r2SCAN-D4//ωB97X-D3(BJ) gives the gas-phase dissociative electron attachment e⁻ + InMe3(PH3) → InMe2(PH3)⁻ (as loosely held pieces) + CH3 (remark: not checked against measurements) a thermochemical threshold energy at 0 K of 1.43 eV.
PBE0-D3(BJ)//ωB97X-D3(BJ) predicts that the gas-phase dissociative ionization e⁻ + GaMe2(Me-amd) → GaMe2 + Me-amd⁺ (rearranged) + 2 e⁻ (Me-amd: N,N'-dimethylacetamidinato) (remark: not checked against measurements) has a thermochemical threshold energy at 0 K of 12.23 eV.
ωB97M-V//ωB97X-D3(BJ) predicts that the gas-phase dissociative electron attachment e⁻ + Si(NEt2)2 → Si(NEt2)⁻ + NEt2 (remark: not checked against measurements; a ground state's spin is unsure) has a thermochemical threshold energy at 0 K of 3.47 eV.
ωB97M-V//ωB97X-D3(BJ) gives the gas-phase dissociative ionization e⁻ + FeF3 → FeF2⁺ + F + 2 e⁻ (remark: not checked against measurements) a thermochemical threshold energy at 0 K of 14.33 eV.
PBE0-D3(BJ)//ωB97X-D3(BJ) predicts that the gas-phase dissociative electron attachment e⁻ + NbOBr → NbBr⁻ + O (remark: not checked against measurements; a ground state's spin is unsure) has a thermochemical threshold energy at 0 K of 6.08 eV.
CCSD(T)//ωB97X-D3(BJ) predicts that electron ionization of gaseous IrI with loss of a neutral iodine atom to leave Ir⁺ + 2e⁻ (remark: not checked against measurements; includes a large, rough spin-orbit shift; a ground state's spin is unsure) has a thermochemical threshold energy at 0 K of 11.23 eV.
r2SCAN-D4//ωB97X-D3(BJ) predicts that the gas-phase dissociative ionization e⁻ + NEtMe2 → NMe2 + C2H5⁺ + 2 e⁻ (parent molecule: ethyldimethylamine) has a thermochemical threshold energy at 0 K of 11.13 eV.
r2SCAN-D4//ωB97X-D3(BJ) gives gas-phase negative ion formation via e⁻ + TaF₂ → TaF + F⁻ (remark: not checked against measurements; a ground state's spin is unsure) a thermochemical threshold energy at 0 K of 3.68 eV.